DFT results

PBEsol gives CaNi2SiAs(100) surface (No. 107) (slab thickness = 6.0 Å) a surface energy γ of 1.4 J m⁻².